compound  system  theory  remark  isotropic part of the ¹³⁹La hyperfine tensor [MHz]  anisotropic ¹³⁹La hyperfine coupling constant b (A∥ = a + 2b) [MHz]
A-type lanthanum oxide  pair made of Al incorporated on the La sublattice and Y incorporated on the La sublattice (AlLa–YLa), charge -1, spin 1/2, about Cs symmetry, nucleus: La with 7 O at 2.41 to 2.94 Å, 3.64 Å from the atom with the most spin, mean of 2 alike  r²SCAN on HSE06 geometries  the isotropic part lacks core polarization  21.1  7.84